When Na3Mg2MoO6 in C2/m is calculated with r2SCAN+U shifted to the HSE06 gap, the calculated absorption onset energy minus bandgap is 0.04 eV, the photon energy at which the direct absorption coefficient reaches 10 μm⁻¹ is 3.95 eV, the direct-transition absorption coefficient α(589 nm) is 7.0 per μm and the maximum theoretical PV efficiency for a 0.5-micrometer-thick absorber (direct absorption only) is 12.9 %.

When Ca5N4Pu in C2/m is calculated with r2SCAN shifted to the HSE06 gap, the calculated absorption onset energy minus bandgap is 0.15 eV, the photon energy at which the direct absorption coefficient reaches 10 μm⁻¹ is 1.26 eV, the direct-transition absorption coefficient α(589 nm) is 15 per μm and the maximum theoretical PV efficiency for a 0.5-micrometer-thick absorber (direct absorption only) is 25.6 %.

When Li6P4W in P6_3mc is calculated with r2SCAN shifted to the HSE06 gap, the calculated absorption onset energy minus bandgap is 0.14 eV, the photon energy at which the direct absorption coefficient reaches 10 μm⁻¹ is 1.99 eV, the direct-transition absorption coefficient α(589 nm) is 9.5 per μm and the maximum theoretical PV efficiency for a 0.5-micrometer-thick absorber (direct absorption only) is 23.0 %.

We ran r2SCAN shifted to the HSE06 gap on ordered Cd0.25Zn0.75O in Pmn2_1 and found that its calculated absorption onset energy minus bandgap is 0.01 eV, its photon energy at which the direct absorption coefficient reaches 10 μm⁻¹ is 2.59 eV, its direct-transition absorption coefficient α(589 nm) is 3.9 per μm and its maximum theoretical PV efficiency for a 0.5-micrometer-thick absorber (direct absorption only) is 22.5 %.

When K3ScNp2Te6 in C2/m is calculated with r2SCAN+rVV10 shifted to the HSE06 gap, the calculated absorption onset energy minus bandgap is 0.23 eV, the photon energy at which the direct absorption coefficient reaches 10 μm⁻¹ is 2.04 eV and the maximum theoretical PV efficiency for a 0.5-micrometer-thick absorber (direct absorption only) is 22.4 %.

We ran r2SCAN+rVV10 shifted to the HSE06 gap on Cl3Cs in R-3m and found that its calculated absorption onset energy minus bandgap is 0.16 eV, its photon energy at which the direct absorption coefficient reaches 10 μm⁻¹ is 4.06 eV, its direct-transition absorption coefficient α(589 nm) is 0.00 per μm and its maximum theoretical PV efficiency for a 0.5-micrometer-thick absorber (direct absorption only) is 0.0 %.

We ran r2SCAN shifted to the HSE06 gap on O10PaTh4 in I4/m and found that its calculated absorption onset energy minus bandgap is 0.13 eV, its photon energy at which the direct absorption coefficient reaches 10 μm⁻¹ is 2.42 eV, its direct-transition absorption coefficient α(589 nm) is 0.00 per μm and its maximum theoretical PV efficiency for a 0.5-micrometer-thick absorber (direct absorption only) is 15.9 %.

We ran r2SCAN shifted to the HSE06 gap on AuNaSe2 in P2_1/c and found that its calculated absorption onset energy minus bandgap is 0.17 eV, its photon energy at which the direct absorption coefficient reaches 10 μm⁻¹ is 1.96 eV, its direct-transition absorption coefficient α(589 nm) is 17 per μm and its maximum theoretical PV efficiency for a 0.5-micrometer-thick absorber (direct absorption only) is 24.4 %.